Calculated properties

formula; symmetry; system; theory; result
Mg3ZnO4; P4/mmm; -2.4% uniaxial strain along [001]; DFT-PBE; "length of lattice vector a 3.045 Å; lattice parameter c 8.333 Å; ρ_calc 4.349 g/cm3; mean nearest-neighbour distance 2.076 Å; min. O–1NN distance 2.059 Å; longest O–X distance (X = first-shell neighbor) 2.153 Å"
Sr2HfTiO6; Pmm2, No. 25; -; DFT-PBEsol; "length of lattice vector a 4.011 Å; lattice parameter b 7.932 Å; lattice parameter c 4.058 Å; ρ_calc 6.400 g/cm3; mean nearest-neighbour distance 2.087 Å; min. Sr–1NN distance 2.675 Å"
MgZn3O4; Cm, No. 8; ε_[001] = +1%, uniaxial; DFT-PBE; "length of lattice vector a 11.96 Å; lattice parameter b 3.280 Å; lattice parameter c 5.736 Å; ρ_calc 4.786 g/cm3; mean nearest-neighbour distance 1.995 Å; min. Mg–1NN distance 1.982 Å"
SnGeO4; Pmn21, No. 31; ε_[100] = -1%, uniaxial; DFT-PBEsol; "length of lattice vector a 3.035 Å; lattice parameter b 9.262 Å; lattice parameter c 4.594 Å; ρ_calc 6.567 g/cm3; mean nearest-neighbour distance 1.942 Å; min. Sn–1NN distance 2.022 Å"